Calculated properties

[DFT-r2SCAN] Y₄RhPt₃ (Pmm2, no. 25): computed E_g^SOC = 0.00 eV
[r2SCAN+rVV10] La₆IrTe₅ (C2/m, no. 12): computed E_g^SOC = 0.00 eV
[r2SCAN+rVV10] LaPu₂I₆ (C2/m, no. 12): computed E_g^SOC = 0.00 eV
[DFT-r2SCAN] Na₅PbO₅ (C2/m, no. 12): computed E_g^SOC = 0.00 eV
[DFT-HSE06] Rb₃Ag₂HgCl₉ (P3̄m1, no. 164): computed E_g^SOC = 0.00 eV
[DFT-r2SCAN] CaMgAu₂Sb₂ (Pm, no. 6): computed E_g^SOC = 0.00 eV
[r2SCAN+rVV10] Y4NiTeSe2 (P2/m): computed E_g^SOC = 0.00 eV
[DFT-r2SCAN] Ca₃Cu₄Sn₄ (C2/m, no. 12): computed E_g^SOC = 0.00 eV
[DFT-r2SCAN] Ba₆Ag₅Sn (Immm, no. 71): computed E_g^SOC = 0.00 eV
[r2SCAN+rVV10] KCuTeSe3 (P21/m): computed E_g^SOC = 0.00 eV
[DFT-r2SCAN] La3Mg2Au2Si4 (Immm): computed E_g^SOC = 0.00 eV
[DFT-r2SCAN] Ta3InB2 (P63/mmc): computed E_g^SOC = 0.00 eV
[DFT-HSE06] Au3As (Pmmn): computed E_g^SOC = 0.00 eV
[DFT-r2SCAN] HfFePt₂ (P4/mmm, no. 123): computed E_g^SOC = 0.00 eV
[DFT-HSE06] Ge₃SbTe₆ (P2₁/m, no. 11): computed E_g^SOC = 0.00 eV
[DFT-HSE06] La₂Ir₂AsPO₂ (P4mm, no. 99): computed E_g^SOC = 0.00 eV